Simulation summary

formula & method & remark & Γ_hop per path in the second easiest direction at 25 °C [s⁻¹] & Γ_hop per path in the second easiest direction at 100 °C [s⁻¹] & Γ_hop per path in the second easiest direction at 250 °C [s⁻¹] & Γ_hop per path in the second easiest direction at 400 °C [s⁻¹] \\
\hline
Hf/W(211) (single adatom) & transition-state theory on RPBE with PBEsol's prefactor & the same calculation in r2SCAN+rVV10 missed its lab check on barriers & 1.2e-32 & 1e-23 & 1.5e-13 & 6.6e-08 \\